We ran r2SCAN+SOC on AuGa₄Ru₂ (I4/mmm, No. 139) and found that its formation energy is -0.2 eV atom⁻¹.
When AsBaBiCaO₆ (R3, No. 146) is calculated with DFT-PBEsol, the harmonic mean of the directional hole effective masses is 1.436 m_e, the isotropic shear modulus μ (Hill approximation) is 55.69 GPa, the E_Hill is 145.8 GPa, the C11 is 219.5 GPa, the C12 is 97.97 GPa and the C13 is 77.83 GPa.
When ordered In₀.₅Al₀.₅P₀.₇₅As₀.₂₅ (Cmm2, No. 35) is calculated with DFT-r2SCAN, the average volume per atom is 24 A^3/atom.
When Cl₄Cs₂InTl (P2/m, No. 10) is calculated with DFT (LDA) (remark: doubtful), the harmonic mean of the directional hole effective masses is 1.212 m_e.
When BaPdAgCd (R3m) (on the lattice of BaPdAgIn) is calculated with DFT-r2SCAN, the product of resistivity and electron mean free path in the ab plane is 15.69 10⁻¹⁶ Ω m² and the ρλ product along [001] is 30.30 10⁻¹⁶ Ω m².
When CdPbSe₂ (P4̄m2, No. 115) is calculated with DFT-PBEsol, the wavenumber of the lowest-lying optical phonon at the Brillouin zone centre (negative if imaginary) is -27.67 cm-1.
We ran DFT-r2SCAN on Sr3TiSn2O9 (P-3m1) (remark: doubtful) and found that its harmonic mean of the directional hole effective masses is 1.097 m_e.
We ran PBEsol+SOC on CoTiO3 (R-3) and found that its net magnetization is 0.6 μ_B/atom.
When C54 Si₂Ti is calculated with optB88-vdW, the mean density of states in a window of roughly ±0.4 eV centred on EF is 0.381 states/eV per atom.
We ran DFT-r2SCAN on wurtzite MgSe (P63mc) (+0.75% uniaxial strain along [1-100]) and found that its average volume per atom is 26 A^3/atom.
We ran DFT-PBEsol on CaF₆Mn (R3̄, No. 148) (remark: doubtful: two programs disagree under PBEsol) and found that its wavenumber of the lowest-lying optical phonon at the Brillouin zone centre (negative if imaginary) is 77.61 cm-1.
We ran DFT-r2SCAN on BaGa₂Pt₂ (I4/mmm, No. 139) and found that its ρ(300 K) is 24 μΩ cm.
We ran DFT-r2SCAN on AlGaV2O8 (Cm) and found that its wavenumber of the lowest-lying optical phonon at the Brillouin zone centre (negative if imaginary) is 116.5 cm-1, its ε∞ (isotropic average) is 4.898 and its orientationally averaged refractive index in the long-wavelength limit is 2.213.
We ran DFT-PBEsol on ordered Mg₀.₄Zn₀.₆S₀.₂Te₀.₈ (R3m, No. 160) (ε_biax = +0.5% in the (112̄0) plane) (remark: doubtful) and found that its ε∞ (isotropic average) is 7.334 and its orientationally averaged refractive index in the long-wavelength limit is 2.708.
When Mg2In3 (R-3m) is calculated with DFT-r2SCAN, the incompressibility is 46 GPa.
We ran DFT-PBEsol on Hg₂SSe₄TeZn₄ (C2, No. 5) and found that its calculated Eg is 0.3 eV.